When Al2Ga2InN6Y (space group C2) is calculated with DFT-PBEsol, the calculated E_g is 1.4 eV.
We ran HISS on HfPt2O6 (space group P-31m) and found that its calculated E_g is 4.2 eV.
When the (110) face of OSiTi3 (space group Cmcm) (slab thickness = 9.0 Å) is calculated with DFT-HSE06, the calculated E_g is 0.0 eV.
We ran DFT-r2SCAN on BaBi3 (space group Pm-3m) and found that its calculated E_g is 0.0 eV.
We ran DFT (LDA) on Br6CsMnY (space group P312) and found that its calculated E_g is 2.2 eV.
We ran DFT-PBEsol on the (001) face of AuSr2 (space group Pnnm) (slab thickness = 11.2 Å) and found that its calculated E_g is 0.0 eV.
We ran DFT-HSE06 on the (001) face of orthorhombic perovskite O3ScV (slab thickness = 10.0 Å) and found that its calculated E_g is 2.3 eV.
When Ba2FN2 (space group C2/c) is calculated with DFT-HSE06, the calculated E_g is 0.0 eV.